{"compound": "the gas-phase reaction ZnH2 → Zn + H2", "method": "transition-state theory on ωB97M(2)//PBE0-D3(BJ)", "remark": "not checked against measurements", "log10 of the high-pressure rate constant in s⁻¹ (200 °C)": -23.3, "log10 of the high-pressure rate constant in s⁻¹ (300 °C)": -16.7, "log10 of the high-pressure rate constant in s⁻¹ (400 °C)": -12.1}
{"compound": "gas-phase reaction ReO3(OiPr) → ReO3(OH) + propene", "method": "transition-state theory on r²SCAN-D4//PBE0-D3(BJ)", "remark": "not checked against measurements", "log10 of the high-pressure rate constant in s⁻¹ (200 °C)": -4.9, "log10 of the high-pressure rate constant in s⁻¹ (300 °C)": -1.6, "log10 of the high-pressure rate constant in s⁻¹ (400 °C)": 0.7}
{"compound": "gas-phase reaction ZnMe(tBu) → ZnHMe + Me2C=CH2", "method": "transition-state theory on CCSD(T)//PBE0-D3(BJ)", "remark": "not checked against measurements", "log10 of the high-pressure rate constant in s⁻¹ (200 °C)": -8.1, "log10 of the high-pressure rate constant in s⁻¹ (300 °C)": -4.3, "log10 of the high-pressure rate constant in s⁻¹ (400 °C)": -1.5}
{"compound": "gas-phase reaction InCl2(OEt) → InCl2(OH) + C2H4", "method": "transition-state theory on PBE0-D3(BJ)", "remark": "not checked against measurements", "log10 of the high-pressure rate constant in s⁻¹ (200 °C)": -12.9, "log10 of the high-pressure rate constant in s⁻¹ (300 °C)": -8.3, "log10 of the high-pressure rate constant in s⁻¹ (400 °C)": -5.0}
{"compound": "gas-phase reaction V(NiPr2)4 → VH(NiPr2)3 + iPrN=CMe2", "method": "transition-state theory on r²SCAN-D4//PBE0-D3(BJ)", "remark": "not checked against measurements", "log10 of the high-pressure rate constant in s⁻¹ (200 °C)": -8.4, "log10 of the high-pressure rate constant in s⁻¹ (300 °C)": -4.7, "log10 of the high-pressure rate constant in s⁻¹ (400 °C)": -2.0}
{"compound": "the gas-phase reaction PH2F → PH + HF", "method": "transition-state theory on r²SCAN-D4//PBE0-D3(BJ)", "remark": "not checked against measurements; the program warned about an electronic state; the products need a change of spin", "log10 of the high-pressure rate constant in s⁻¹ (200 °C)": -19.5, "log10 of the high-pressure rate constant in s⁻¹ (300 °C)": -13.6, "log10 of the high-pressure rate constant in s⁻¹ (400 °C)": -9.5}
{"compound": "gas-phase reaction ZnCl(OMe) → ZnHCl + HCHO", "method": "transition-state theory on ωB97M-V//PBE0-D3(BJ)", "remark": "not checked against measurements", "log10 of the high-pressure rate constant in s⁻¹ (200 °C)": -4.5, "log10 of the high-pressure rate constant in s⁻¹ (300 °C)": -1.4, "log10 of the high-pressure rate constant in s⁻¹ (400 °C)": 0.8}
{"compound": "gas-phase reaction Te(NiPr2)2 → TeH(NiPr2) + iPrN=CMe2", "method": "transition-state theory on ωB97M-V//PBE0-D3(BJ)", "remark": "not checked against measurements; unsure, as CCSD(T) disagrees", "log10 of the high-pressure rate constant in s⁻¹ (200 °C)": -9.7, "log10 of the high-pressure rate constant in s⁻¹ (300 °C)": -5.7, "log10 of the high-pressure rate constant in s⁻¹ (400 °C)": -2.8}
{"compound": "the gas-phase reaction Sc(OMe)3 → ScH(OMe)2 + HCHO", "method": "transition-state theory on CCSD(T)//PBE0-D3(BJ)", "remark": "not checked against measurements; the saddle lies below the separated products", "log10 of the high-pressure rate constant in s⁻¹ (200 °C)": -11.9, "log10 of the high-pressure rate constant in s⁻¹ (300 °C)": -6.6, "log10 of the high-pressure rate constant in s⁻¹ (400 °C)": -3.0}
{"compound": "gas-phase reaction SnEt4 → SnHEt3 + C2H4", "method": "transition-state theory on ωB97M-V//PBE0-D3(BJ)", "remark": "not checked against measurements", "log10 of the high-pressure rate constant in s⁻¹ (200 °C)": -21.6, "log10 of the high-pressure rate constant in s⁻¹ (300 °C)": -15.4, "log10 of the high-pressure rate constant in s⁻¹ (400 °C)": -11.0}
{"compound": "the gas-phase reaction ZnEtCl → ZnHCl + C2H4", "method": "transition-state theory on CCSD(T)//PBE0-D3(BJ)", "remark": "not checked against measurements", "log10 of the high-pressure rate constant in s⁻¹ (200 °C)": -11.3, "log10 of the high-pressure rate constant in s⁻¹ (300 °C)": -7.0, "log10 of the high-pressure rate constant in s⁻¹ (400 °C)": -4.0}
{"compound": "gas-phase reaction BiH2(OEt) → BiH3 + MeCHO", "method": "transition-state theory on r²SCAN-D4//PBE0-D3(BJ)", "remark": "not checked against measurements", "log10 of the high-pressure rate constant in s⁻¹ (200 °C)": -7.6, "log10 of the high-pressure rate constant in s⁻¹ (300 °C)": -3.9, "log10 of the high-pressure rate constant in s⁻¹ (400 °C)": -1.3}
{"compound": "the gas-phase reaction Se(vinyl)2 → SeH(vinyl) + C2H2", "method": "transition-state theory on PBE0-D3(BJ)//ωB97M-V", "remark": "not checked against measurements", "log10 of the high-pressure rate constant in s⁻¹ (200 °C)": -21.8, "log10 of the high-pressure rate constant in s⁻¹ (300 °C)": -15.5, "log10 of the high-pressure rate constant in s⁻¹ (400 °C)": -11.1}
{"compound": "gas-phase reaction Zr(NMe2)3(O2CH) → ZrH(NMe2)3 + CO2", "method": "transition-state theory on ωB97M-V//PBE0-D3(BJ)", "remark": "not checked against measurements; the saddle lies below the separated products", "log10 of the high-pressure rate constant in s⁻¹ (200 °C)": -7.1, "log10 of the high-pressure rate constant in s⁻¹ (300 °C)": -3.5, "log10 of the high-pressure rate constant in s⁻¹ (400 °C)": -1.0}
{"compound": "gas-phase reaction Cu(OMe) → CuH + HCHO", "method": "transition-state theory on ωB97M-V//PBE0-D3(BJ)", "remark": "not checked against measurements", "log10 of the high-pressure rate constant in s⁻¹ (200 °C)": 1.0, "log10 of the high-pressure rate constant in s⁻¹ (300 °C)": 3.1, "log10 of the high-pressure rate constant in s⁻¹ (400 °C)": 4.6}
{"compound": "gas-phase reaction Zn(OiPr)2 → ZnH(OiPr) + Me2CO", "method": "transition-state theory on PBE0-D3(BJ)", "remark": "not checked against measurements", "log10 of the high-pressure rate constant in s⁻¹ (200 °C)": -2.0, "log10 of the high-pressure rate constant in s⁻¹ (300 °C)": 0.6, "log10 of the high-pressure rate constant in s⁻¹ (400 °C)": 2.5}
{"compound": "the gas-phase reaction Si(iBu)4 → SiH(iBu)3 + Me2C=CH2", "method": "transition-state theory on ωB97M-V//PBE0-D3(BJ)", "remark": "not checked against measurements", "log10 of the high-pressure rate constant in s⁻¹ (200 °C)": -23.2, "log10 of the high-pressure rate constant in s⁻¹ (300 °C)": -16.6, "log10 of the high-pressure rate constant in s⁻¹ (400 °C)": -12.0}
{"compound": "gas-phase reaction Ga(OtBu)3 → Ga(OH)(OtBu)2 + Me2C=CH2", "method": "transition-state theory on ωB97M-V//PBE0-D3(BJ)", "remark": "not checked against measurements", "log10 of the high-pressure rate constant in s⁻¹ (200 °C)": -12.7, "log10 of the high-pressure rate constant in s⁻¹ (300 °C)": -7.9, "log10 of the high-pressure rate constant in s⁻¹ (400 °C)": -4.5}
{"compound": "gas-phase reaction GaH2(OiPr) → GaH + iPrOH", "method": "transition-state theory on PBE0-D3(BJ)", "remark": "not checked against measurements", "log10 of the high-pressure rate constant in s⁻¹ (200 °C)": -11.2, "log10 of the high-pressure rate constant in s⁻¹ (300 °C)": -6.9, "log10 of the high-pressure rate constant in s⁻¹ (400 °C)": -3.8}
{"compound": "gas-phase reaction VO(NMe2)3 → V(O)H(NMe2)2 + MeN=CH2", "method": "transition-state theory on ωB97M(2)//PBE0-D3(BJ)", "remark": "not checked against measurements", "log10 of the high-pressure rate constant in s⁻¹ (200 °C)": -10.0, "log10 of the high-pressure rate constant in s⁻¹ (300 °C)": -5.9, "log10 of the high-pressure rate constant in s⁻¹ (400 °C)": -3.0}
{"compound": "the gas-phase reaction Se(OiPr)2 → Se(OH)(OiPr) + propene", "method": "transition-state theory on ωB97M(2)//PBE0-D3(BJ)", "remark": "not checked against measurements", "log10 of the high-pressure rate constant in s⁻¹ (200 °C)": -12.5, "log10 of the high-pressure rate constant in s⁻¹ (300 °C)": -7.8, "log10 of the high-pressure rate constant in s⁻¹ (400 °C)": -4.6}
{"compound": "gas-phase reaction Si(tBu)F3 → SiHF3 + Me2C=CH2", "method": "transition-state theory on PBE0-D3(BJ)", "remark": "not checked against measurements", "log10 of the high-pressure rate constant in s⁻¹ (200 °C)": -23.6, "log10 of the high-pressure rate constant in s⁻¹ (300 °C)": -17.1, "log10 of the high-pressure rate constant in s⁻¹ (400 °C)": -12.6}
{"compound": "gas-phase reaction HfEtCl3 → HfHCl3 + C2H4", "method": "transition-state theory on ωB97M(2)//PBE0-D3(BJ)", "remark": "not checked against measurements; the saddle lies below the separated products", "log10 of the high-pressure rate constant in s⁻¹ (200 °C)": -2.3, "log10 of the high-pressure rate constant in s⁻¹ (300 °C)": 0.3, "log10 of the high-pressure rate constant in s⁻¹ (400 °C)": 2.2}
{"compound": "gas-phase reaction MoO(OiPr)4 → Mo(O)H(OiPr)3 + Me2CO", "method": "transition-state theory on ωB97M-V", "remark": "not checked against measurements", "log10 of the high-pressure rate constant in s⁻¹ (200 °C)": -4.8, "log10 of the high-pressure rate constant in s⁻¹ (300 °C)": -1.6, "log10 of the high-pressure rate constant in s⁻¹ (400 °C)": 0.7}
{"compound": "the gas-phase reaction BiH2Me → BiH + CH4", "method": "transition-state theory on CCSD(T)//PBE0-D3(BJ)", "remark": "not checked against measurements; the products need a change of spin", "log10 of the high-pressure rate constant in s⁻¹ (200 °C)": -3.3, "log10 of the high-pressure rate constant in s⁻¹ (300 °C)": -0.3, "log10 of the high-pressure rate constant in s⁻¹ (400 °C)": 1.8}
{"compound": "the gas-phase reaction In(OiPr) → In(OH) + propene", "method": "transition-state theory on PBE0-D3(BJ)", "remark": "not checked against measurements", "log10 of the high-pressure rate constant in s⁻¹ (200 °C)": -14.7, "log10 of the high-pressure rate constant in s⁻¹ (300 °C)": -9.7, "log10 of the high-pressure rate constant in s⁻¹ (400 °C)": -6.2}
{"compound": "gas-phase reaction ZnCl(NiPr2) → ZnHCl + iPrN=CMe2", "method": "transition-state theory on CCSD(T)//PBE0-D3(BJ)", "remark": "not checked against measurements", "log10 of the high-pressure rate constant in s⁻¹ (200 °C)": -5.6, "log10 of the high-pressure rate constant in s⁻¹ (300 °C)": -2.3, "log10 of the high-pressure rate constant in s⁻¹ (400 °C)": 0.0}
{"compound": "the gas-phase reaction BH2(NMe2) → BH + HNMe2", "method": "transition-state theory on CCSD(T)//PBE0-D3(BJ)", "remark": "not checked against measurements; the saddle lies below the separated products", "log10 of the high-pressure rate constant in s⁻¹ (200 °C)": -36.4, "log10 of the high-pressure rate constant in s⁻¹ (300 °C)": -26.9, "log10 of the high-pressure rate constant in s⁻¹ (400 °C)": -20.2}
{"compound": "gas-phase reaction P(nPr)3 → PH(nPr)2 + propene", "method": "transition-state theory on CCSD(T)//PBE0-D3(BJ)", "remark": "not checked against measurements", "log10 of the high-pressure rate constant in s⁻¹ (200 °C)": -19.4, "log10 of the high-pressure rate constant in s⁻¹ (300 °C)": -13.5, "log10 of the high-pressure rate constant in s⁻¹ (400 °C)": -9.4}
{"compound": "gas-phase reaction ZrCp(OiPr)3 → ZrCpH(OiPr)2 + Me2CO", "method": "transition-state theory on ωB97M(2)//PBE0-D3(BJ)", "remark": "not checked against measurements; the saddle lies below the separated products", "log10 of the high-pressure rate constant in s⁻¹ (200 °C)": -9.1, "log10 of the high-pressure rate constant in s⁻¹ (300 °C)": -5.3, "log10 of the high-pressure rate constant in s⁻¹ (400 °C)": -2.6}
{"compound": "gas-phase reaction Hf(MeCp)(OiPr)3 → Hf(MeCp)(OH)(OiPr)2 + propene", "method": "transition-state theory on ωB97M-V//PBE0-D3(BJ)", "remark": "not checked against measurements", "log10 of the high-pressure rate constant in s⁻¹ (200 °C)": -15.6, "log10 of the high-pressure rate constant in s⁻¹ (300 °C)": -10.4, "log10 of the high-pressure rate constant in s⁻¹ (400 °C)": -6.8}
{"compound": "gas-phase reaction Cd(OtBu)2 → Cd(OH)(OtBu) + Me2C=CH2", "method": "transition-state theory on PBE0-D3(BJ)", "remark": "not checked against measurements", "log10 of the high-pressure rate constant in s⁻¹ (200 °C)": -12.2, "log10 of the high-pressure rate constant in s⁻¹ (300 °C)": -7.5, "log10 of the high-pressure rate constant in s⁻¹ (400 °C)": -4.2}